When polar orthorhombic (Pca21) Hf₀.₅Zr₀.₅O₂ with Er on 6.25% of the cation sites and compensating vacancies on 1.56% of the O sites (ε = 0% (biaxial), (111) film, Hf₁₅Zr₁₅Er₂O₆₃ SQS supercell, uniform P reversal, oxygen moving across the cation planes via a Pbcm structure) is calculated with r2SCAN+rVV10 (remark: 4f levels left out), the cell volume per cation at the saddle point is 33.30 Å³ and the calculated bandgap (at the transition state) is 3.9 eV. We ran r2SCAN+rVV10 on the etch step (*O)2SiF2 + HF(g) + NH3(g) → (*O)SiF3 + *OH + NH3(g) (HF breaking the Si-O back bond, with NH3 as the proton's relay; once the site has reacted with 2 HF) on dehydroxylated α-quartz SiO₂(0001) with siloxane bridges (simulation box with 1.44 nm² in-plane area) (remark: the saddle covers only a later part of the step) and found that its Si-F distance at the transition state (a bond that the reaction forms) is 1.58 Å, its N-H distance at the transition state (a bond that the reaction forms) is 1.01 Å, its O-H distance at the transition state (a bond that the reaction forms) is 1.10 Å, its scissile F–H bond length in the transition structure is 2.44 Å, its scissile N–H bond length in the transition structure is 1.42 Å and its scissile Si–O bond length in the transition structure is 2.35 Å. When Ti(CH3CH(CH3)O)4 adsorbed on Si-terminated C54-TiSi2(111) precovered with 8.8 Si per nm² (slab area 1.82 × 10⁻¹⁴ cm² per cell) is calculated with rev-vdW-DF2 (remark: this method missed its lab check on clean surfaces; the search may have missed a lower arrangement of the layer; the clean surface was searched harder than the layer; it binds differently on the clean surface), the change in adsorbate binding energy from the clean surface (positive = weakened, negative = strengthened) is 0.16 eV. When a selenium substitutional paired with an interstitial nickel atom in diamond cubic elemental silicon (space group Fd-3m, No. 227) (total magnetic moment 0 μB for q = +2 and 1 μB for q = +1) is calculated with DD-r2SCAN (remark: such values missed their lab check), the spectral width of the emission at T = 0 K (e⁻ capture, initial q = +2) is 0.07 eV and the spectral width of the emission at T = 0 K (h⁺ capture, initial q = +1) is 0.07 eV. We ran HSE06 ΔSCF on a Ge atom (bonded to 3 Si at 2.39 to 2.48 Å; 2.0 Å from the defect's centre; 7.8 Å into the Si0.5Ge0.5 from the other interface) at a Si vacancy (charge -2; 7.7 Å into the Si0.5Ge0.5 from the interface) in a stack of Si₀.₅Ge₀.₅ biaxially strained to match the underlying Si(001) substrate (remark: atoms' shifts narrowly missed their lab check; one small model of the interface; not converged with the cell's size) and found that its ΔE_B(Ge 2p) with respect to the mean E_B inside the Si₀.₅Ge₀.₅ without the defect is -1.08 eV. We ran rev-vdW-DF2 on an adsorbed Pd monomer on the clean (0001) surface of beta-Si₃N₄ (remark: the same calculation in r2SCAN+rVV10 missed its lab check on barriers; the surface is metastable, as it has a lower form) and found that its E_a for hopping along the fast-diffusion direction is 2.003 eV. We ran DFT (r2SCAN) on an In atom (bonded to 5 O; to 6 O without the defect; 2.17 Å from the defect) at an O vacancy (charge +2; the missing O was bonded to 1 In and 3 Zn; nearest metals Zn at 2.2 Å, In at 2.2 Å, Zn at 2.3 Å, Zn at 2.3 Å and In at 2.8 Å) in amorphous multicomponent oxide with In, Ga and Zn cations in a mole ratio of 5:1:3 (remark: not checked against measurements; a learned potential made the glass; without the cell's charged background, about 0.2 eV higher per unit of positive charge; with the core hole its sign may differ) and found that its In 1s BE shift (initial state only) vs. mean In BE of the defect-free film is 0.35 eV and its initial-state contribution to the In 1s binding energy shift, referenced to the same atom with no defect present is 0.44 eV. When phosphorus substituting for germanium paired with an oxygen-site vacancy in hexagonal germanium oxide (charge -1, atom: Ge with 3 O at 1.77 to 1.79 Å and 1 Ge at 2.48 Å, 1.4 Å from the defect) is calculated with r2SCAN ΔSCF (remark: such values missed their lab check), the initial-state component of the germanium 2p XPS chemical shift, referenced to the defect-free host is -0.31 eV. We ran r2SCAN with HSE06 band edges on Er on Ti's site in cubic SrTiO3 (space group Pm-3m) (remark: this method missed its lab check) and found that its q_max (stable charge states) is 1 e and its lower end of the stable charge-state range is -1 e. We ran r2SCAN+rVV10//rev-vdW-DF2 on HCOOH* → HCO* + OH* on iridium(111) with a preadsorbed acac layer of 1.9 acac per nm² (1.61 nm² cell, acac: acetylacetonate) (remark: not checked against measurements) and found that its reaction energy at infinite separation of the adsorbed species is -0.15 eV. We ran DFT (r2SCAN) on an O atom (bonded to 1 In, 1 Ga and 2 Zn; 2.90 Å from the defect) at interstitial H (charge +1; as a hydroxyl; nearest metals Ga at 2.6 Å, In at 2.7 Å, In at 2.8 Å, In at 2.9 Å and Zn at 3.3 Å) in amorphous multicomponent oxide with In, Ga and Zn cations in a mole ratio of 5:1:6 (remark: such values missed their lab check; a learned potential made the glass) and found that its C_Q(¹⁷O) is -2.72 MHz and its EFG tensor asymmetry is 0.53. We ran transition-state theory with Eckart tunneling on PBE0-D3(BJ)//ωB97X-D3(BJ) on the gas-phase protolysis Hf(N(CH3)2)4 + (CH3)3CNH2 → Hf((CH3)3CNH)(N(CH3)2)3 + HN(CH3)2 (remark: the same calculation in ωB97M-V missed its lab check on rates) and found that its common logarithm of the high-pressure limiting rate coefficient in cm³ molecule⁻¹ s⁻¹ at 100 °C is -16.8, its common logarithm of the high-pressure limiting rate coefficient in cm³ molecule⁻¹ s⁻¹ at 200 °C is -16.6, its common logarithm of the high-pressure limiting rate coefficient in cm³ molecule⁻¹ s⁻¹ at 300 °C is -16.5 and its common logarithm of the high-pressure limiting rate coefficient in cm³ molecule⁻¹ s⁻¹ at 400 °C is -16.3. We ran DFT (r2SCAN) on an O atom (bonded to 1 In, 1 Ga and 1 Zn; 3.52 Å from the defect) at interstitial H (charge +1; as a hydroxyl; nearest metals Ga at 2.4 Å, In at 2.7 Å, Ga at 3.0 Å, Zn at 3.1 Å and Ga at 3.4 Å) in amorphous multicomponent oxide with In, Ga and Zn cations in a mole ratio of 1:4:1 (remark: not checked against measurements; a learned potential made the glass; without the cell's charged background, about 0.2 eV higher per unit of positive charge; with the core hole its sign may differ) and found that its O 1s BE shift (initial state only) vs. mean O BE of the defect-free film is -0.07 eV and its initial-state contribution to the O 1s binding energy shift, referenced to the same atom with no defect present is 0.47 eV. We ran RPBE on hafnium at the Σ17 (410)[001] symmetric tilt boundary in face-centered cubic copper (areal solute density 1/0.79 nm⁻²) (remark: the same calculation in r2SCAN missed its lab check) and found that its impurity segregation energy from substitutional solution in bulk copper, energetically most favourable site (negative if bound) is -1.27 eV. We ran DFT (r2SCAN) on S on As's site at the As core of the 90° Shockley partial in AlAs (space group F-43m) (Burgers vector 1/6⟨112⟩, line along ⟨110⟩, glide plane (111), core structure: glide set, with the double-period reconstruction, one defect per 16.1 Å of line) (remark: this method missed its lab check in Si; includes the potential of a charged line, which depends on the cell) and found that its defect–dislocation binding energy at E_F = E_V + 0.78 eV, positive for attraction is 0.84 eV and its defect–dislocation binding energy at E_F = E_V + 1.18 eV, positive for attraction is 2.19 eV. When In–N bond cleavage in In(OH)₂(H₂O)-NH₂ (a cluster model of InN) by HF in aqueous solution (3 extra explicit H2O, [etchant] = 1 M, incoming ligand coordinates to the metal first) is calculated with ωB97M-V/SMD//B3LYP-D4 (remark: this method missed its lab check; includes the metal's uptake of water; the metal may hold too few waters), the G_rel of the product complex (25 °C, reference: infinitely separated reactants) is -15.1 kJ/mol.